DFT results

At the the study of adsorption in HSE06 (starting from r2SCAN's structures) level, a (11-20)-oriented surface of Sr12CaAu7 in R-3 shows an adsorption energy E_ads of H at the HSE06 level of -0.336 eV. At the the study of adsorption in HSE06 (starting from r2SCAN's structures) level, a (001)-oriented surface of MgZr2Cu in P4mm shows an adsorption energy E_ads of H at the HSE06 level of -0.48 eV, an adsorption energy E_ads of S at the HSE06 level of -2.77 eV and a ΔΔE_ads(H − S) from HSE06 hybrid DFT of 2.29 eV. At the the study of adsorption in HSE06 (starting from r2SCAN+rVV10's structures) level, a (100)-oriented surface of CdAlSbTe in Pmn21 (slab: large) shows an adsorption energy E_ads of H at the HSE06 level of 0.41 eV. According to the study of adsorption in HSE06 (starting from r2SCAN's structures), a (0001)-oriented surface of YHf3N4 in P63/mmc has an adsorption energy E_ads of H at the HSE06 level of -1.21 eV, an adsorption energy E_ads of N at the HSE06 level of -0.51 eV and a ΔΔE_ads(H − N) from HSE06 hybrid DFT of -0.69 eV.